[DFT (PBEsol)] InAu2La3Mg3 (space group #189): single-crystal elastic constant C33 = 91.18 GPa, single-crystal elastic constant C44 = 35.11 GPa, Poisson's ratio (Hill) = 0.327, longitudinal sound velocity v_l (polycrystalline) = 3.472 km/s, transverse sound velocity v_t of the polycrystalline aggregate = 1.759 km/s, θ_D from elastic constants = 200.3 K
[DFT (r2SCAN)] MgPd2Zn (space group P4/mmm): single-crystal elastic constant C33 = 151.1 GPa, single-crystal elastic constant C44 = 75.62 GPa, Poisson's ratio (Hill) = 0.319, longitudinal sound velocity v_l (polycrystalline) = 4.844 km/s, transverse sound velocity v_t of the polycrystalline aggregate = 2.498 km/s, θ_D from elastic constants = 340.4 K
[DFT (PBEsol)] ZnAgPS4 (space group #82): single-crystal elastic constant C33 = 60.67 GPa, single-crystal elastic constant C44 = 24.12 GPa, largest normal-mode wavenumber at the simulation cell's Brillouin-zone center = 526.1 cm^-1, Poisson's ratio (Hill) = 0.310, longitudinal sound velocity v_l (polycrystalline) = 4.175 km/s, transverse sound velocity v_t of the polycrystalline aggregate = 2.189 km/s
[DFT (PBEsol)] Ru2Ta (space group #141): single-crystal elastic constant C33 = 402.4 GPa, single-crystal elastic constant C44 = 125.8 GPa, Poisson's ratio (Hill) = 0.326, longitudinal sound velocity v_l (polycrystalline) = 5.527 km/s, transverse sound velocity v_t of the polycrystalline aggregate = 2.811 km/s, θ_D from elastic constants = 382.6 K
[DFT-LDA] InGaCrAlO6 (space group R3): single-crystal elastic constant C33 = 310.4 GPa, single-crystal elastic constant C44 = 107.7 GPa, largest normal-mode wavenumber at the simulation cell's Brillouin-zone center = 689.5 cm^-1, highest spin moment of any atom = 2.441 μB, MAE (positive for easy axis) = 0.005 meV per atom, E_MCA/V (easy axis positive) = 0.082 MJ/m³
[DFT (r2SCAN)] Cu2NiPt (space group #99) (remark: doubtful): single-crystal elastic constant C33 = 198.4 GPa, single-crystal elastic constant C44 = 111.1 GPa, highest spin moment of any atom = 0.706 μB, Poisson's ratio (Hill) = 0.348, longitudinal sound velocity v_l (polycrystalline) = 4.652 km/s, transverse sound velocity v_t of the polycrystalline aggregate = 2.246 km/s
[hybrid DFT (HSE06)] RuZr6Si2 (space group #189): single-crystal elastic constant C33 = 163.2 GPa, single-crystal elastic constant C44 = 70.37 GPa, Poisson's ratio (Hill) = 0.307, longitudinal sound velocity v_l (polycrystalline) = 5.594 km/s, transverse sound velocity v_t of the polycrystalline aggregate = 2.954 km/s, θ_D from elastic constants = 365.1 K
[DFT (PBEsol)] Ba2RhAgN (space group P4/mmm): single-crystal elastic constant C33 = 258.0 GPa, single-crystal elastic constant C44 = 19.40 GPa, Poisson's ratio (Hill) = 0.298, longitudinal sound velocity v_l (polycrystalline) = 3.881 km/s, transverse sound velocity v_t of the polycrystalline aggregate = 2.080 km/s, θ_D from elastic constants = 238.8 K